Simulation summary

Q: What does rMS-RPBEl give for Hf<sub>3</sub>Mo (Immm, No. 71)?
A: The cell volume per atom is 20 Å³ per atom.

Q: What does HSE give for tetragonal BeAg2GeS4 (I-42m)?
A: The cell volume per atom is 20 Å³ per atom.

Task: estimate the r²SCAN result for YRe2Ga2C (P4/mmm).
Answer: cell volume per atom 16 Å³ per atom

Task: estimate the optB88-vdW result for Na<sub>4</sub>Cu<sub>2</sub>PSb (Amm2, No. 38).
Answer: cell volume per atom 22 Å³ per atom

Q: What does GGA-PBEsol give for tetragonal Ag2CuTaTe4 (P-42m)?
A: The cell volume per atom is 29 Å³ per atom.

Q: What does PET-OMat-S (machine-learned potential) give for Mg<sub>2</sub>Cd<sub>2</sub>Sn<sub>2</sub>Se<sub>5</sub>S (Cm, No. 8)?
A: The cell volume per atom is 24 Å³ per atom.

Task: estimate the r²SCAN result for WTaAl<sub>10</sub> (P312, No. 149).
Answer: cell volume per atom 16 Å³ per atom

Task: estimate the r2SCAN0 result for K3AuC4N4 (R3c).
Answer: cell volume per atom 20 Å³ per atom